- gaseous PBr2, name: phosphorus dibromide: ωB97X-D3(BJ) center-to-ligand P-Br separation 2.189 Å, angle between two P–Br bonds 102 °
- gaseous PBr: PBE0-D3(BJ) central-atom-to-ligand P-Br distance 2.171 Å, IAO partial charge of the central P atom 0.09 e, net Bader charge on the P center 0.39 e